With HSE06, we obtain for NbMn$_4$In in F-43m, cubic an electronic DOS in a window of about ±0.4 eV centered on the Fermi energy of 0.161 states/eV per atom, a DOS spin polarization near E$_F$ of 15.45 % and a largest atomic spin magnetic moment of 4.080 Bohr magnetons.
With LDA, we obtain for W$_2$Mo in C2/m, monoclinic an electronic DOS in a window of about ±0.4 eV centered on the Fermi energy of 0.545 states/eV per atom.
Calculations on a Ga dopant on a Nb site (GaNb) (7-fold site) in Nb$_5$Se$_4$ in I4/m, tetragonal (1-in-15 replacement) with PBEsol yield an electronic DOS in a window of about ±0.4 eV centered on the Fermi energy of 0.517 states/eV per atom.
With vdW-DF, we obtain for a neutral vacant Al site (VAl) (13-fold site) in LaIr$_2$CoAl$_4$ in R-3m, rhombohedral (simulation box of 32 atoms) an electronic DOS in a window of about ±0.4 eV centered on the Fermi energy of 0.534 states/eV per atom.
With rev-vdW-DF2, we obtain for a Pt dopant on an Au site (PtAu) in Nb$_3$Au$_2$ in I4/mmm, tetragonal (1-in-10 replacement) an electronic DOS in a window of about ±0.4 eV centered on the Fermi energy of 0.702 states/eV per atom.
With HSE06, we obtain for a neutral interstitial N atom (N$_{i}$) in Mg$_{14}$InSn in P4/mmm, tetragonal (simulation box of 32 atoms) an electronic DOS in a window of about ±0.4 eV centered on the Fermi energy of 0.347 states/eV per atom.
With GFN1-xTB (tight binding), we obtain for Zr$_2$S$_3$ in P-31c, trigonal an electronic DOS in a window of about ±0.4 eV centered on the Fermi energy of 2.113 states/eV per atom.
With r2SCAN+rVV10, we obtain for Y$_3$Ag$_2$Al in P4/mmm, tetragonal an electronic DOS in a window of about ±0.4 eV centered on the Fermi energy of 0.612 states/eV per atom.
With r2SCAN+rVV10, we obtain for a neutral Ni-on-B antisite (NiB) in HfNi$_2$B$_2$ in I4/mmm, tetragonal (simulation box of 25 atoms) an electronic DOS in a window of about ±0.4 eV centered on the Fermi energy of 0.543 states/eV per atom.
With r2SCAN, we obtain for a neutral vacant Ca site (VCa) (3-fold site) in SrCa$_4$Ag$_2$ in P2$_1$/m, monoclinic (simulation box of 28 atoms) an electronic DOS in a window of about ±0.4 eV centered on the Fermi energy of 0.816 states/eV per atom.
Calculations on Rh2NiSn in Fm-3m with PBEsol yield an electronic DOS in a window of about ±0.4 eV centered on the Fermi energy of 1.232 states/eV per atom and a largest atomic spin magnetic moment of 0.599 Bohr magnetons.
Calculations on a neutral Nb-on-Ti antisite (NbTi) in TiSi$_2$NbC$_4$ in P3m1, trigonal (simulation box of 32 atoms) with PBEsol yield an electronic DOS in a window of about ±0.4 eV centered on the Fermi energy of 0.307 states/eV per atom.